Simulation summary

Calculations on F on N's site next to interstitial H in wurtzite GaN [P63mc] (charge +1, C1 symmetry) with HSE06 at r2SCAN's lattice yield an average distance between the defect H and its 2 neighbouring Ga atoms in a supercell of 72 lattice sites sampled at a single k-point of 1.679 angstrom and an average distance between the defect F and its 2 neighbouring Ga atoms in a supercell of 72 lattice sites sampled at a single k-point of 1.940 angstrom.